Calculated properties

| compound | symmetry | case | theory | E$_{vac}$ − E$_{F}$ [eV] |
|---|---|---|---|---|
| WGeSi | - | (001) film, ~12 Å thick ({110} of the parent tetragonal lattice), outermost Ge replaced by Ta | DFT-PBE | 4.27 |
| CrCdSTe | P3m1 | (11-20) surface, 5.7 Å film | DFT-PBEsol | 4.41 |
| Au4Cu | R-3m | (10-11) surface, 5.0 Å film | DFT (r2SCAN) | 5.15 |
| PdSe | P63/mmc | (11-20) surface, 7.6 Å film | DFT-PBEsol | 5.09 |
| SbNbS$_{4}$ | - | sheet | hybrid DFT (HSE06) | 5.69 |
| MoB4 | Immm | (110) surface, 7.6 Å film | DFT-PBE | 5.00 |
| ordered Sn$_{0.5}$Ge$_{0.5}$ | P-3m1 | (10-10) surface, H-passivated thin film, t = 7.4 Å | DFT-PBEsol | 4.25 |
| MoReS4 | C2/m | sheet, 1 layer | DFT (LDA) | 4.66 |